Task: estimate the PET-OMat-S (machine-learned potential) result for a substitutional copper impurity at the nickel site in half-Heusler UNiSn (1 in 8).
Answer: substitution energy E_sub 0.86 eV